First-principles data

Within r²SCAN, Rb4IrO4 [C2/m] (remark: doubtful: two programs disagree under PBEsol) is found to have a theoretical band gap E_g of 0.95 eV.

A (100)-oriented surface of Ba3Sr2Ca [Cmmm] (13.3 Å thick layer) was studied in HSE06, where its theoretical band gap E_g equals 0.00 eV.

A (110)-oriented surface of IrRh [Pmmn] (11.0 Å thick layer) was studied in HSE06, where its theoretical band gap E_g equals 0.00 eV.

Within r²SCAN, RbZnAuTe2 [Cmme] is found to have a theoretical band gap E_g of 1.68 eV.

Within HSEsol, GaGe2Bi [I-42d] is found to have a theoretical band gap E_g of 0.00 eV.

MnPd2Al4 [C2/m] was studied in r²SCAN+SOC, where its theoretical band gap E_g equals 0.00 eV.

A (10-11)-oriented surface of V2Pd2C [R-3m] (7.3 Å thick layer) was studied in HSE06, where its theoretical band gap E_g equals 0.00 eV.

Within GW (G0W0@PBEsol), K3H2F [P-3m1] is found to have a theoretical band gap E_g of 5.98 eV.

Within CAM-B3LYP, Sc4TeSe3Cl4 [Fmm2] is found to have a theoretical band gap E_g of 4.66 eV.

Within HSE06, Pt2Cu [Pnma] is found to have a theoretical band gap E_g of 0.00 eV.

Within optB86b-vdW, a (001)-oriented surface of Ir2Rh [Immm] (4.0 Å thick layer) is found to have a theoretical band gap E_g of 0.00 eV.

A (100)-oriented surface of V2In [I4/mmm] (6.3 Å thick layer) was studied in HSE06, where its theoretical band gap E_g equals 0.00 eV.